Computed values

DFT (PBEsol) run on Ni1 Si2 Ti1(001) surface (#59), 4.8-Å-thick slab finished: density of states within about 0.2 eV of the Fermi level = 0.581 states/eV per atom
optB88-vdW run on Ni1 S1 Se1(001) surface (#14), 5.7-Å-thick slab (remark: doubtful) finished: density of states within about 0.2 eV of the Fermi level = 0.478 states/eV per atom
DFT (PBEsol) run on Co1 Cu3 Sn4 (#164) finished: density of states within about 0.2 eV of the Fermi level = 0.412 states/eV per atom
DFT (PBE) run on Al1 Co2 Ga1, (110)-oriented film, with a thickness of about 8 Å finished: density of states within about 0.2 eV of the Fermi level = 0.727 states/eV per atom